Calculated properties

Calculations on the band of the O-H stretch of OH bonded to Hf (the lower in wavenumber of 2 such; one mode per cell) at the reacting site after the step Hf-O-H* + Ti(OMe)4 → Hf-O-Ti(OMe)3* + MeOH (earlier: HfCl4 binds at O-H and loses Cl as HCl, then H2O replaces the grafted group's Cl with OH, releasing HCl (three times)) on (101) surface of α-cristobalite SiO2 with 4.9 Q³ silanols/nm² (computational cell 1.6 nm² in area) with r2SCAN+rVV10 (remark: such values missed their lab check in r2SCAN+rVV10; the product may have lower forms) yield a harmonic wavenumber of 3807 cm-1, an anharmonic wavenumber (Morse estimate) of 3622 cm-1 and a harmonic wavenumber with D in place of H of 2770 cm-1.